{"formula": "In2SeS", "sg": "P2/m", "case": "1 + 1 superlattice", "xc": "r2SCAN meta-GGA", "volume [Å³ per atom]": 26.3}